Calculated properties

crystal; symmetry; method; result
PtCu4Au3; I4/mmm; r2SCAN meta-GGA; "volume-specific absorption cross-section σ_abs/V of a small sphere in H₂O (400–700 nm) 23 μm²/μm³; volume-specific absorption cross-section σ_abs/V of a small sphere in H₂O (700–1350 nm) 3.9 μm²/μm³"
C2H2O4; Pbca; r2SCAN+rVV10; "shortest H–O bond length 1.00 Å; shortest C–O bond length 1.22 Å"